Simulation summary

Si hopping along Si²⁺-Si³⁺-O at a Si(110)/SiO2 interface, model B (entry 9: Si-Si 2.30 Å, Si-O-Si 127°)
functional: HSE06 (CP2K, on relaxed structures, auxiliary basis: admm-tz2p)
E_form vs. the atom in crystalline Si: 4.79 eV